Computed values

According to GFN1-xTB (tight binding), ordered Ge0.125Si0.875 (Pmm2) (under +4.5% shear between [100] and [010]) (remark: doubtful: the gap is so narrow that the bands may be inverted) has an average electron effective mass of 0.36 m_e.

At the r2SCAN+rVV10 level, 1T-HfSe2 (P-3m1) (+1% biaxial strain in the (0001) plane) shows an average electron effective mass of 0.53 m_e.

According to PBE, PbNb2O6 (R3) (+0.5% biaxial strain in the (0001) plane) (remark: doubtful) has an average electron effective mass of 6.75 m_e.

At the r2SCAN level, magnesium chloride (P42/mnm) shows an average electron effective mass of 0.39 m_e.

According to PBE+U, ScBi2FeO6 (R3) (remark: doubtful) has an average electron effective mass of 4.38 m_e.

According to GLLB-SC, calcite-type cadmium carbonate has an average electron effective mass of 0.59 m_e.

At the PBE level, BiGaO3 (I4/mcm) shows an average electron effective mass of 0.26 m_e.

According to rSCAN, CdIn4MgO8 (F-43m) (using the MgCdGa4O8 cell parameters) has an average electron effective mass of 0.28 m_e.

At the PBEsol level, InGa2Al2As5 (R3m) shows an average electron effective mass of 0.04 m_e.

At the PBE level, F4FeSn (Cmmm) shows an average electron effective mass of 0.79 m_e.

At the mBJ level, K5SnAs3 (P21/c) (+0.5% biaxial strain in the (001) plane) shows an average electron effective mass of 0.39 m_e.

At the WC level, tetragonal lanthanum oxychloride (P4/nmm) (+4.5% biaxial strain parallel to (100)) shows an average electron effective mass of 1.05 m_e.

At the PBEsol level, GeO6Si2Zn (R3) shows an average electron effective mass of 0.99 m_e.

At the PBEsol level, Mg4O8SiTi (F-43m) (remark: doubtful) shows an average electron effective mass of 3.68 m_e.

According to SCAN, HgS3Zn2 (P3m1) has an average electron effective mass of 0.14 m_e.

According to PBE+D3(BJ), BiGaIn2Se6 (R3) has an average electron effective mass of 0.24 m_e.

According to PBE, BiCr2O6Y (R3) (remark: doubtful) has an average electron effective mass of 1.69 m_e.

At the PBE+D3(BJ) level, CdMgO4Zn2 (Cm) shows an average electron effective mass of 0.16 m_e.

At the AM05 level, In4P3As (Cm) shows an average electron effective mass of 0.03 m_e.

According to rev-vdW-DF2, GeHf3O8 (Cmmm) has an average electron effective mass of 0.55 m_e.

According to r2SCAN+rVV10, AlBN3Y (P3m1) has an average electron effective mass of 0.26 m_e.

At the TPSS level, O9SnSr3Zr2 (P4/mmm) shows an average electron effective mass of 0.42 m_e.

At the optB88-vdW level, LuScSi2O7 (C2) shows an average electron effective mass of 2.20 m_e.

According to PBEsol, LaO6Sc2Y (P4/mmm) has an average electron effective mass of 0.58 m_e.